Formula & Case & Method & Displacement of H along the outward surface normal after 1.43 fs [Å] & Displacement of H along the outward surface normal after 2.99 fs [Å] & Displacement of H along the outward surface normal after 4.86 fs [Å] & Displacement of H along the outward surface normal after 8.01 fs [Å] & Displacement of H along the outward surface normal after 12.76 fs [Å] \\
\hline
β-Si3N4(0001) with 6.0 OH and 6.0 NH per nm² & recoil ejection of H from the surface, kick along the outward normal to the H atom, which has 1 H-O bond to the surface and lies 0.07 Å below the highest atom, 1.50 nm² cell at 0 K, one trajectory after a recoil of 7.51 eV & r²SCAN molecular dynamics & 0.54 & 1.07 & 1.55 & 2.04 & 2.53 \\